{"formula": "FeNbSe2", "sg": "P21/c", "xc": "r²SCAN+rVV10", "exfoliation energy [meV/Å^2]": 21.8, "E_exfoliation [meV/atom]": 66, "monolayer density of states at the Fermi level [per eV per atom]": 0.18, "monolayer band overlap [eV]": 0.12, "monolayer work function [eV]": 4.74}